{"formula": "Ta3Co", "sg": "Pnma", "xc": "PBE", "ΔEf [eV/atom]": -0.04}